InGaZnO4 in a low-density amorphous state at 5.53 g/cm³, H atom (of a hydroxyl; nearest O at 0.964 and 2.24 Å; its O has Zn at 1.94 Å (which has 4 O), Ga at 2.02 Å (5 O)) at interstitial H (charge -1; as a hydroxyl; nearest metals Zn at 2.4 Å, Zn at 2.4 Å, Ga at 2.5 Å, In at 2.9 Å and Ga at 2.9 Å) by HSE06 on r2SCAN geometries (remark: such values missed their lab check, which had only other elements; a learned potential made the glass; metals trap two of the electrons, and in HSE06 such forms are almost never as stable as charge +1; includes a lasting rearrangement of the glass) → quadrupole coupling C_Q of ²H 0.310 MHz, field-gradient asymmetry η 0.06